Simulation summary

Q: What does r2SCAN give for a (001) slab of GaAl2 (t_film ≈ 9 Å, surface ∥ parent {111}_cubic, outermost Al → Sn)?
A: The E_vac − EF is 4.1 eV.

Task: estimate the PBE result for the (001) surface of TiRuSi (Pnma) (14.5 Å film).
Answer: E_vac − EF 3.6 eV

Q: What does LDA give for niobium diarsenide(100) surface (C2/m) (t_film = 16.3 Å)?
A: The E_vac − EF is 4.9 eV.

Task: estimate the PBEsol result for a (100) slab of Fe4Co (t_film ≈ 11 Å, surface ∥ parent {211}_cubic, outermost Fe → Mn).
Answer: E_vac − EF 4.2 eV

Q: What does PBE give for FeCo2(0001) surface (P-3m1) (t_film = 12.3 Å)?
A: The E_vac − EF is 5.0 eV.

Task: estimate the PBEsol result for GaInN2(10-10) surface (R-3m) (t_film = 5.4 Å).
Answer: E_vac − EF 4.5 eV

Task: estimate the LDA result for RuCoGa2(110) surface (P4/mmm) (t_film = 6.2 Å).
Answer: E_vac − EF 5.1 eV

Q: What does LDA give for a free-standing 2D crystal of 4H(b)-tantalum diselenide (thickness of 3 layers)?
A: The E_vac − EF is 5.0 eV.

Task: estimate the PBE result for HfZrSi2(010) surface (P2_1/m) (t_film = 7.6 Å).
Answer: E_vac − EF 3.6 eV

Q: What does PBE give for CsCl-type LiPd(110) surface (t_film = 6.2 Å)?
A: The E_vac − EF is 4.0 eV.

Task: estimate the r2SCAN result for dinickel boride(100) surface (I4/mcm) (t_film = 9.8 Å).
Answer: E_vac − EF 4.4 eV

Task: estimate the r2SCAN result for Ta2NbP3(010) surface (Amm2) (t_film = 9.9 Å) (remark: doubtful: the cells may differ in a second way, such as a distortion that only some of them made, so their differences needn't come from the stated change).
Answer: E_vac − EF 4.2 eV

Task: estimate the PBE result for the (110) surface of NbTaMo2 (Fm-3m) (6.8 Å film).
Answer: E_vac − EF 4.6 eV

Task: estimate the r2SCAN result for a (101) slab of Al2Cu (with a thickness of about 8 Å).
Answer: E_vac − EF 4.5 eV

Q: What does PBEsol give for FeTi2S2Se2(001) surface (C2/m) (t_film = 5.2 Å) (remark: doubtful)?
A: The E_vac − EF is 5.0 eV.

Q: What does r2SCAN give for a (001) film of Ag (about 10 Å thick, with In for the outermost Ag)?
A: The E_vac − EF is 4.2 eV.

Task: estimate the PBEsol result for the (11-20) surface of TaInSe2 (P-6m2) (5.1 Å film).
Answer: E_vac − EF 4.2 eV

Task: estimate the PBEsol result for germania(001) surface (I4_1/amd) (t_film = 11.4 Å).
Answer: E_vac − EF 6.7 eV
Measurements on GeO2 (rutile, P42/mnm) find a work function of 5.5 eV.

Q: What does PBE give for cobalt tetraboride(010) surface (Pnnm) (t_film = 5.3 Å)?
A: The E_vac − EF is 5.6 eV.

Task: estimate the PBEsol result for MnNiAl2(110) surface (P4/mmm) (t_film = 7.9 Å).
Answer: E_vac − EF 4.7 eV

Task: estimate the PBEsol result for a free-standing 2D crystal of NbWMoS6 (Cm) (1-layer-thick film).
Answer: E_vac − EF 5.9 eV

Q: What does rev-vdW-DF2 give for WMoGe2Si2(110) surface (C2/m) (t_film = 12.2 Å)?
A: The E_vac − EF is 5.1 eV.

Task: estimate the rev-vdW-DF2 result for a free-standing 2D crystal of Ge2BiSb3Te8 (Pm) (thickness of 2 layers) (remark: doubtful).
Answer: E_vac − EF 4.4 eV

Task: estimate the PBE result for a (11-20) slab of diyttrium carbide (~7 Å thick, outermost Y replaced by Lu).
Answer: E_vac − EF 2.9 eV

Q: What does PBE give for a (110) slab of TiNbRu2 (~9 Å thick, outermost Ru replaced by Pt)?
A: The E_vac − EF is 4.2 eV.

Q: What does HSE03 give for a Br_S center (6-fold site) in a sheet of GeBi2S2Te2 (sublattice concentration 1/8) (remark: doubtful: the step to a band edge, which was taken from another method's bands, may not hold here)?
A: The E_vac − EF is 4.7 eV.

Q: What does PBE+rVV10L give for C40 niobium digermanide(0001) surface (t_film = 11.4 Å)?
A: The E_vac − EF is 4.3 eV.

Q: What does PBEsol give for gold(001) surface (Fm-3m) (t_film = 10.2 Å)?
A: The E_vac − EF is 5.2 eV.
As measured, the (001) surface of Au (Fm-3m) has a work function of 5.47 eV (fcc, single crystal, (001) face).

Task: estimate the PBE result for LiPd2Sb(110) surface (Fm-3m) (t_film = 6.8 Å).
Answer: E_vac − EF 4.2 eV

Task: estimate the LDA result for the (110) surface of Ti2Ag (I4/mmm) (4.0 Å film).
Answer: E_vac − EF 4.1 eV

Task: estimate the RPBE result for cubic scandium nitride(110) surface (t_film = 11.1 Å).
Answer: E_vac − EF 2.5 eV

Task: estimate the PBE result for indium bismuthide(110) surface (F-43m) (t_film = 7.1 Å).
Answer: E_vac − EF 4.2 eV